First-principles data

According to HSE06, Na on Ba's site in rhombohedral BaTiO3 (space group R3m) has a distance from the Na atom to its nearest neighbour, O (charge +3) of 2.29 Å, a displacement of the Na atom from the lattice site (charge +3) of 0.54 Å, a distance from the Na atom to its nearest neighbour, O (charge +2) of 2.32 Å, a displacement of the Na atom from the lattice site (charge +2) of 0.39 Å, a distance from the Na atom to its nearest neighbour, O (charge +1) of 2.31 Å and a displacement of the Na atom from the lattice site (charge +1) of 0.29 Å.
According to DD-RSH-CAM, Na at the Y position (Na_Y) in YAG (Y3Al5O12) (remark: this charge state isn't settled) has a distance from the Na atom to its nearest neighbour, O (charge +4) of 2.14 Å, a displacement of the Na atom from the lattice site (charge +4) of 0.54 Å, a distance from the Na atom to its nearest neighbour, O (charge +3) of 2.18 Å and a displacement of the Na atom from the lattice site (charge +3) of 0.52 Å.